When CdSr3CaO5 in Cm is calculated with PBEsol+D3 (remark: doubtful: it includes the strain energy of another functional's geometry), the E_mix (ref. CdSr4O5 and CdCa4O5, both C2/m) is 14.52 meV atom⁻¹. When gold substituting for cobalt (AuCo) in fct CoPt (site fraction 1/16) is calculated with N12 (remark: doubtful: it includes the strain energy of another functional's geometry), the substitution energy E_sub is 0.8 eV. When the Fe4Pd2Pt3(001) surface in C2/m, No. 12 (7.7 Å thick film) is calculated with SevenNet-l3i5 (machine-learned potential), the surface energy per unit area is 1.9 J m⁻². We ran r²SCAN on the Cu2Rh(0001) surface in P-3m1, No. 164 (12.5 Å thick film) and found that its surface energy per unit area is 1.8 J m⁻². When a neutral In vacancy (site 3 of 3) in Ca2RhIn8 in P4/mmm (33-atom cell) is calculated with N12, the DOS near EF (about ±0.4 eV) is 0.442 states/eV per atom. When Al3Ba2GaO8 in P3, No. 143 is calculated with SevenNet-0+D3(BJ) (machine-learned potential) (remark: doubtful: the cell and its end members may not have kept one structure), the E_mix (ref. BaAl2O4 and BaGa2O4, both P6322) is 1.461 meV atom⁻¹. When vanadium substituting for hafnium in C14 HfMn2 (site fraction 1/12) is calculated with PBEsol+DMFT, the largest paramagnetic-state d-shell local moment at long times is 0.981 Bohr magnetons and the instantaneous d-shell moment (maximum over sites) is 2.285 Bohr magnetons. We ran r²SCAN on a neutral niobium monovacancy (VNb) (next to 6 Mo and 2 Nb) in Mo2Nb3W in Cmmm, No. 65 (24-atom supercell, referenced to the pure elements) and found that its defect formation enthalpy ΔHf is 4.2 eV. When RuTa in C2/c, No. 15 is calculated with PBEsol, the DOS near EF (about ±0.4 eV) is 0.741 states/eV per atom. When a neutral Ni vacancy (8-fold site) in YNi4Ga6 in P-6m2 (33-atom cell, from the pure elements) is calculated with MS-PBEl (remark: doubtful: it includes the strain energy of another functional's geometry), the defect formation enthalpy ΔHf is 1.3 eV. When a (0001)-cut slab of Ag3Mg (≈7 Å thick, Ag → Zn substitution at the outermost Ag sites) is calculated with BLYP (remark: doubtful), the DOS near EF (about ±0.2 eV) is 0.428 states/eV per atom. We ran HSE06 on W substituting for Ta (site 1 of 4) in Ta5Mo3 in I4mm (1 in 20) (remark: doubtful: it includes the strain energy of another functional's geometry) and found that its substitution energy E_sub is 0.1 eV. When the PtZn2Zr(110) surface in F-43m, No. 216 (8.9 Å thick film) is calculated with r²SCAN+SOC, the DOS near EF (about ±0.2 eV) is 0.686 states/eV per atom. When Hf3Au5 in P4/mmm is calculated with LDA (remark: doubtful: it includes the strain energy of another functional's geometry), the enthalpy of formation is -0.6 eV per atom. When vanadium substituting for osmium in Br6K2Os in I4/m, No. 87 (site fraction 1/4) is calculated with PBEsol, the DOS near EF (about ±0.4 eV) is 0.459 states/eV per atom, the degree of spin polarisation around EF is -33.56 %, the total spin magnetic moment of the cell is 7.474 Bohr magnetons and the maximum atom-resolved spin moment is 1.293 Bohr magnetons. We ran HSE06 on the ClF2Na(10-10) surface in R-3m, No. 166 (6.5 Å thick film) (remark: doubtful: it includes the strain energy of another functional's geometry) and found that its surface energy per unit area is 0.3 J m⁻².